Calculated properties

With r²SCAN+rVV10, we obtain for Ca+Mo co-substituted ZrO$_{2}$ with the tetragonal P42/nmc structure (cation-site fractions: 3.12% Ca, 3.12% Mo) (relaxed lattice parameters and positions (zero stress), one Zr$_{30}$CaMoO$_{64}$ SQS, no configurational averaging) (remark: this method missed its lab check) an orientationally averaged static dielectric constant, clamped cell of 41.1, a smallest principal component of the clamped static dielectric tensor of 20.5, a second-largest principal static permittivity at constant strain of 49.1 and a largest principal static dielectric constant at fixed strain of 53.6.